Computed values

We ran r2SCAN+rVV10 on NpSeBr₉ in P2₁/m, no. 11 and found that its mean Bader basin volume (Np) is 18.2 Å³, its mean Bader basin volume (Se) is 17.6 Å³ and its mean Bader basin volume (Br) is 36.6 Å³.
We ran DFT-r2SCAN on Ga₃ZnNi₄Y₂ in P4̄m2, no. 115 and found that its mean Bader basin volume (Y) is 15.2 Å³, its mean Bader basin volume (Ni) is 16.1 Å³, its mean Bader basin volume (Zn) is 14.9 Å³ and its mean Bader basin volume (Ga) is 16.5 Å³.
When AlAg₂La₃ in P4/mmm, no. 123 is calculated with DFT-r2SCAN, the mean Bader basin volume (La) is 25.2 Å³, the mean Bader basin volume (Ag) is 30.2 Å³ and the mean Bader basin volume (Al) is 30.3 Å³.
We ran r2SCAN+U on U₄Ba₃O₁₂ in C2/m, no. 12 and found that its mean Bader basin volume (Ba) is 23.7 Å³, its mean Bader basin volume (U) is 16.5 Å³ and its mean Bader basin volume (O) is 15.8 Å³.
When Ta₂CSe₂ in P3̄m1, no. 164 is calculated with r2SCAN+rVV10, the mean Bader basin volume (Ta) is 11.9 Å³, the mean Bader basin volume (C) is 12.0 Å³ and the mean Bader basin volume (Se) is 25.2 Å³.
We ran DFT-r2SCAN on Ga₂Mn₂Ge in C2/m, no. 12 and found that its mean Bader basin volume (Mn) is 12.3 Å³, its mean Bader basin volume (Ga) is 17.5 Å³ and its mean Bader basin volume (Ge) is 18.8 Å³.
We ran DFT-r2SCAN on Zn₂CoLa in R3m, no. 160 and found that its mean Bader basin volume (La) is 24.8 Å³, its mean Bader basin volume (Co) is 17.9 Å³ and its mean Bader basin volume (Zn) is 18.3 Å³.
We ran DFT-r2SCAN on Li₂SbSe₃ in C2/m, no. 12 and found that its mean Bader basin volume (Li) is 3.9 Å³, its mean Bader basin volume (Sb) is 19.5 Å³ and its mean Bader basin volume (Se) is 33.7 Å³.
When Al₁₂Ga₆Ag in R3̄, no. 148 is calculated with DFT-r2SCAN, the mean Bader basin volume (Ag) is 21.9 Å³, the mean Bader basin volume (Ga) is 21.6 Å³ and the mean Bader basin volume (Al) is 15.0 Å³.
We ran DFT-r2SCAN on Cu₅Pt₄Ni₂ in P2/m, no. 10 and found that its mean Bader basin volume (Ni) is 10.1 Å³, its mean Bader basin volume (Pt) is 17.1 Å³ and its mean Bader basin volume (Cu) is 10.9 Å³.
When V2Rh9Cu in P4/mmm is calculated with DFT-r2SCAN, the mean Bader basin volume (V) is 8.9 Å³, the mean Bader basin volume (Rh) is 14.7 Å³ and the mean Bader basin volume (Cu) is 10.7 Å³.
When Pd₂RhCa₃ in Cmmm, no. 65 is calculated with DFT-r2SCAN, the mean Bader basin volume (Ca) is 13.1 Å³, the mean Bader basin volume (Rh) is 28.6 Å³ and the mean Bader basin volume (Pd) is 28.3 Å³.
When Rb₂SiSe₂S in C2/m, no. 12 is calculated with r2SCAN+rVV10, the mean Bader basin volume (Rb) is 29.3 Å³, the mean Bader basin volume (Si) is 7.4 Å³, the mean Bader basin volume (Se) is 44.5 Å³ and the mean Bader basin volume (S) is 34.8 Å³.
When AuAgSe₂ in C2/m, no. 12 is calculated with DFT-r2SCAN, the mean Bader basin volume (Ag) is 21.3 Å³, the mean Bader basin volume (Au) is 22.8 Å³ and the mean Bader basin volume (Se) is 24.4 Å³.
When Y2HfO5 in Pnma is calculated with DFT-r2SCAN, the mean Bader basin volume (Y) is 12.6 Å³, the mean Bader basin volume (Hf) is 11.5 Å³ and the mean Bader basin volume (O) is 15.3 Å³.
When UAc₂KO₆ in Pnnm, no. 58 is calculated with r2SCAN+U, the mean Bader basin volume (K) is 20.9 Å³, the mean Bader basin volume (Ac) is 23.9 Å³, the mean Bader basin volume (U) is 15.8 Å³ and the mean Bader basin volume (O) is 17.5 Å³.
We ran r2SCAN+rVV10 on GeSbSe₂I in C2/m, no. 12 and found that its mean Bader basin volume (Ge) is 18.2 Å³, its mean Bader basin volume (Sb) is 24.5 Å³, its mean Bader basin volume (Se) is 29.2 Å³ and its mean Bader basin volume (I) is 40.5 Å³.
When Sc2Au6Zn in P42/mnm is calculated with DFT-r2SCAN, the mean Bader basin volume (Sc) is 10.2 Å³, the mean Bader basin volume (Au) is 21.0 Å³ and the mean Bader basin volume (Zn) is 12.2 Å³.
When Rh₂Ni₂Zr₃As₄ in Pm, no. 6 is calculated with DFT-r2SCAN, the mean Bader basin volume (Zr) is 13.7 Å³, the mean Bader basin volume (Ni) is 13.1 Å³, the mean Bader basin volume (Rh) is 18.5 Å³ and the mean Bader basin volume (As) is 20.2 Å³.
When InRu₂CoSc₄ in R3̄m, no. 166 is calculated with DFT-r2SCAN, the mean Bader basin volume (Sc) is 10.8 Å³, the mean Bader basin volume (Co) is 19.5 Å³, the mean Bader basin volume (Ru) is 26.5 Å³ and the mean Bader basin volume (In) is 24.5 Å³.
We ran DFT-r2SCAN on FeNb₄C₂ in Cmcm, no. 63 and found that its mean Bader basin volume (Nb) is 13.7 Å³, its mean Bader basin volume (Fe) is 16.7 Å³ and its mean Bader basin volume (C) is 11.7 Å³.
When W₂CoCl₁₀ in Cc, no. 9 is calculated with r2SCAN+U+rVV10, the mean Bader basin volume (Co) is 10.5 Å³, the mean Bader basin volume (W) is 13.2 Å³ and the mean Bader basin volume (Cl) is 27.9 Å³.
We ran DFT-r2SCAN on WO3 in P-421m and found that its mean Bader basin volume (W) is 8.9 Å³ and its mean Bader basin volume (O) is 14.9 Å³.
We ran DFT-r2SCAN on CrTi3S6 in R-3 and found that its mean Bader basin volume (Cr) is 10.2 Å³, its mean Bader basin volume (Ti) is 9.1 Å³ and its mean Bader basin volume (S) is 23.3 Å³.
We ran DFT-r2SCAN on Pt₂Mg₄Y in P4₂/mnm, no. 136 and found that its mean Bader basin volume (Y) is 17.7 Å³, its mean Bader basin volume (Mg) is 6.9 Å³ and its mean Bader basin volume (Pt) is 47.5 Å³.
We ran DFT-r2SCAN on mullite-type Al₅O₉B and found that its mean Bader basin volume (Al) is 3.4 Å³, its mean Bader basin volume (B) is 1.7 Å³ and its mean Bader basin volume (O) is 15.6 Å³.
We ran DFT-r2SCAN on FeRh4Ga3 in P4/mmm and found that its mean Bader basin volume (Fe) is 10.0 Å³, its mean Bader basin volume (Rh) is 16.3 Å³ and its mean Bader basin volume (Ga) is 10.8 Å³.
When Sn₂Sc₅Sb₂ in Cmce, no. 64 is calculated with DFT-r2SCAN, the mean Bader basin volume (Sc) is 13.0 Å³, the mean Bader basin volume (Sn) is 35.2 Å³ and the mean Bader basin volume (Sb) is 40.1 Å³.
We ran r2SCAN+rVV10 on PaLa₂K₂S₆ in C2/m, no. 12 and found that its mean Bader basin volume (K) is 22.2 Å³, its mean Bader basin volume (La) is 21.5 Å³, its mean Bader basin volume (Pa) is 20.4 Å³ and its mean Bader basin volume (S) is 36.2 Å³.
We ran DFT-r2SCAN on SnFe in C2/m, no. 12 and found that its mean Bader basin volume (Fe) is 13.5 Å³ and its mean Bader basin volume (Sn) is 22.2 Å³.
When Ba8SbAs3Br4 in R-3m is calculated with r2SCAN+rVV10, the mean Bader basin volume (Ba) is 30.6 Å³, the mean Bader basin volume (Sb) is 55.7 Å³, the mean Bader basin volume (As) is 48.2 Å³ and the mean Bader basin volume (Br) is 44.7 Å³.
We ran DFT-r2SCAN on monoclinic W₂GdKO₈ and found that its mean Bader basin volume (K) is 18.8 Å³, its mean Bader basin volume (Gd) is 14.1 Å³, its mean Bader basin volume (W) is 9.2 Å³ and its mean Bader basin volume (O) is 13.7 Å³.